At the ωB97M-V/C-PCM//B3LYP-D4 level, the aqueous cleavage of the Ga-As bond of Ga(OH)2(H2O)-AsH2 (a cluster model of GaAs) by OH⁻ (6 further explicit waters, etchant at 1 mol/L, hydrolysis) (remark: this method missed its lab check; rough, as its top isn't a saddle; the metal has fewer neighbors than in many solids, so may react far more easily than its film; the metal may hold too few waters; ωB97M-V's barriers on metals are below measured ones) shows a Gibbs energy barrier at 25 °C (largest rise from the reactants or any minimum reached first) of 78.3 kJ/mol and a log10 of the Eyring rate per bond in s⁻¹ (25 °C, 1 mol/L of etchant) of -0.9.
According to r²SCAN+rVV10, an N atom (in C6H18N3Ti; bonded to 2 C and Ti; one of 3 alike) of the adsorbed product of the step Ti(NMe2)4 → Ti(NMe2)3* + NMe2* on bare Cu(111) surface (coverage 1.14 per nm²) (remark: the product may have lower forms) has a shortest bond length N-C of 1.44 Å, a longest bond length N-C of 1.45 Å, a bond length N-Ti of 1.90 Å and a height above the adsorbate-free surface's top heavy atom of 3.2 Å.
According to PBEsol + Landauer transport, the bcc Mo(110) / about 7 Å of melt-quenched MoO2 / fcc Rh(111) junction (the lowest in energy of 3 small samples, listed from the bottom up, matched at 14:15 surface cells, strained by up to 1.7%, each crystal's close-packed rows turned from the last one's by 11°) (remark: the same calculation in r2SCAN missed its lab check on sharp joins of pure metals; a learned potential made the glass; its magnetic state is unsure) has a specific resistance of one spin channel alone (spin up) of 12.1 fΩ m² and a specific resistance of one spin channel alone (spin down) of 18.3 fΩ m².
At the transition-state theory on r²SCAN+rVV10 level, the reaction O-H* + HfCl4 → O-HfCl3* + HCl at a full inhibitor layer of tris(dimethylamino)(methyl)silane (bound by SiMe(NMe2)3 + H* → SiC5H15N2* + C2H7N; 1.4 per nm²), less one molecule per cell, on amorphous SiO2 surface bearing 4.1 OH groups per nm² (1.45 nm² cell, gas at 10 Pa) (remark: not checked against measurements; one patch of a glass that a learned potential made; the slab has a lower form; with estimated vibrations) shows a Arrhenius activation energy of the reaction from the adsorbed state (250 °C) of 0.59 eV, a log10 of the prefactor of the reaction from the adsorbed state in s⁻¹ (250 °C) of 13.1, a log10 of the rate constant of the reaction from the adsorbed state in s⁻¹ (250 °C) of 7.4, a log10 of the reverse rate constant in s⁻¹ (250 °C) of 9.9, a Arrhenius activation energy of desorption of the gaseous product (250 °C) of 0.44 eV and a log10 of the prefactor of desorption of the gaseous product in s⁻¹ (250 °C) of 15.6.
At the optB88-vdW//rev-vdW-DF2 level, *SiH4 → *SiH3 + *H over W(110) (remark: not checked against measurements) shows a reaction energy (each species adsorbed separately) of -0.35 eV.
At the r²SCAN with half a core hole level, an O atom (neighbours Ga at 1.85 Å (which has 4 O), Zn at 1.89 Å (3 O), Zn at 1.98 Å (4 O); 3.93 Å from the defect) at an O vacancy (charge +2; the missing O was bonded to 2 Ga and 1 Zn; nearest metals Zn at 1.8 Å, Ga at 2.2 Å, Ga at 2.3 Å, Zn at 2.9 Å and Zn at 3.4 Å) in glassy InGaZnO4 (1 eV broadening, energy scale calibrated to ZnO's measured peak) (remark: not checked against measurements; a learned potential made the glass) shows a peak cross-section of the O K-edge absorption (1st of 2 peaks) of 1.28 Mb and a peak cross-section of the O K-edge absorption (2nd of 2 peaks) of 0.63 Mb.
At the harmonic transition-state theory on rev-vdW-DF2 level, the reaction Ti(CH3CH(CH3)O)4* → Ti(CH3CH(CH3)O)3* + CH3CH(CH3)O* on Si-terminated C54-TiSi2(111) precovered with 17.6 Ti per nm² (1.82 nm² cell) (remark: this method missed its lab check on clean surfaces' barriers; only an estimate, as no saddle converged; may be too fast, as any rise to the separated fragments isn't counted) shows a log10 of the reaction probability per collision from the gas (300 °C) of 0.0.
According to DFT (r2SCAN), half-Heusler BiNiMg in F-43m has a lattice constant a of 6.200 Å. As measured, it has a = 6.15 Å (C1).
At the HSE06//r²SCAN+rVV10 level, one Cr atom adsorbed on Si(111) with each topmost Si atom capped by a single H (remark: the same calculation in r2SCAN+rVV10 missed its lab check on barriers; the program warned about an electronic state; may depend on the cell and k-mesh) shows a hopping diffusion barrier in the easiest direction of 0.110 eV.
At the PW6B95-D3(BJ)//ωB97X-D3(BJ) level, the gas-phase protolysis RuCp2 + HI → RuCpI + CpH (remark: the same calculation in ωB97M-V missed its lab check on activation energies; the saddle lies below the separated products) shows an activation enthalpy at 298 K (from separated reactants, singlet path) of 115.1 kJ/mol.
At the DFT-PBEsol level, Y-substituted wurtzite GaN (33.3% cation-site substitution) ((0001) film at -2% biaxial strain, one quasi-random Ga32Y16N48 cell, single domain) (remark: the same calculation in r2SCAN+rVV10 missed its lab check) shows a piezoelectric constant d33,f of a clamped film (along its normal) of 5.65 pm/V.
According to r²SCAN ΔSCF, H_i–H_i in anatase titanium dioxide in I4_1/amd (charge +2, atom: Ti with 6 O at 1.90 to 2.20 Å, 2.6 Å from the defect) (remark: such values missed their lab check, which had only other elements) has a core-level Ti 2p binding-energy shift (relative to the perfect crystal) of 0.21 eV, an initial-state part of the Ti 2p shift (relative to the perfect crystal) of 0.20 eV and a final-state (screening) part of the Ti 2p shift (relative to the perfect crystal) of 0.01 eV.